According to MS-B86bl, FeRhPt in I4mm (+2.4% shear strain between [001] and [100]) (remark: not the ground state) has a net moment of 1.2 μB/atom.

At the DFT-PBEsol level, monoclinic Li2PbSnS2Se2 in P2 (+1.5% biaxial strain in the (001) plane, other dimensions held) shows an energy relative to the unstrained cell of 2.082 meV/atom and a mean in-plane stress, positive in tension of 1.071 GPa.